DFT results

With r2SCAN meta-GGA, we obtain for C on O's site near the interface of amorphous SiO2 on amorphous InGaZnO4 (model 2) (3.4 Å into the amorphous InGaZnO4 from interface 2) (remark: one site in one model; a metastable level in HSE06; the glass itself may hold the carrier; includes a wider rearrangement of the stack; the same calculation in HSE06 missed its lab check) a defect level (+3/+2) above EV of a-InGaZnO₄ of 1.15 eV and a defect level (0/-1) above EV of a-InGaZnO₄ of 1.44 eV.